crystal	space group	case	method	remark	result
BaMoF6 (1-10)	P-1, No. 2	outermost layer F, subsurface F and F	r²SCAN+U	-	moment within spheres of topmost atoms (Mo) 1.07 μB
melilite-type Ba2MgGe2O7	-	-	r²SCAN with HSE06 band edges	only lower bounds	p type limit above valence band 1.75 eV; n type limit below conduction band 0.28 eV
BaNbS3 (10-10)	P63/mmc, No. 194	outermost layer BaS, subsurface 2 S	r²SCAN	-	surface energy 0.28 J/m²
Tl2CdSnTe4 (100)	I-42m, No. 121	outermost layer 2 Te, subsurface Tl2CdSn, from the bulk band edges	r²SCAN+rVV10	-	ionization potential 5.33 eV
ZrS2	P63mc, No. 186	aluminum-on-zirconium substitution	DD-RSH-CAM	-	transition level above valence band (+1/-1) 0.53 eV; transition level below conduction band (+1/-1) 1.45 eV
SrAuZn2Al (001)	Imm2, No. 44	outermost layer Sr, subsurface Au	r²SCAN	-	work function 2.29 eV
fluorite-type PtGa2 (100)	-	outermost layer 2 Ga, subsurface Pt and, on the other side, outermost layer Pt, subsurface 2 Ga	r²SCAN	-	mean surface energy 1.41 J/m²; mean tensile surface stress averaged over directions 0.2 N/m
SrGa4O7 (110)	C2/c, No. 15	outermost layer GaO, subsurface O, from the bulk band edges	r²SCAN	-	electron affinity 3.19 eV
4H-SiC	-	sulfur–carbon complex (S_{C}–C_{i})	HSE06	S_C–C_i(+3) is lower with its parts further apart; the host may rearrange around S_C–C_i(+3); shallow levels aren't counted	highest stable charge 3 e
cristobalite-like GeSe2	I-42d, No. 122	antimony-on-germanium substitution, in the growth that favours it most	r²SCAN+rVV10 with HSE06 band edges	-	formation energy with Fermi level in mid gap 1.00 eV
ZnAl2GeN4	I-42m	neutral N vacancy, N-rich	r²SCAN	-	defect formation energy 4.74 eV
BaMo4O8(PO4)2	I-42m, No. 121	iron-on-molybdenum substitution	r²SCAN with HSE06 band edges	further charges may be stable	zero phonon line (electron capture at charge 0) 2.01 eV; relaxation energy (electron capture at charge 0) 0.97 eV; mean phonon energy (electron capture at charge 0) 66 meV; lower bound on the Huang Rhys factor (electron capture at charge 0) 14.5; classical barrier to nonradiative capture (electron capture at charge 0) 0.28 eV; emission peak if radiative (electron capture at charge 0) 1.04 eV
Ge(SeO3)2	P21/c	Sb on Ge's site	r²SCAN with HSE06 band edges	-	transition level above valence band (+1/-1) 3.90 eV; transition level below conduction band (+1/-1) 1.93 eV
Sr2GeO4	P21/c, No. 14	oxygen self-interstitial	r²SCAN with HSE06 band edges	-	unpaired electrons (charge +2) 2; unpaired electrons (charge +1) 1; unpaired electrons (charge 0) 0.00; unpaired electrons (charge -1) 1; unpaired electrons (charge -2) 0.00
cubic Mg3P2 (111)	-	outermost layer 3 Mg, subsurface 3 Mg and 3 Mg, from the bulk band edges	HSE06	-	electron affinity 2.40 eV
ordered Mg0.75Zn0.25S	P-43m, No. 215	neutral sulfur vacancy, S-rich	r²SCAN	-	unrelaxed formation energy 4.88 eV; change of net moment 0.0 μB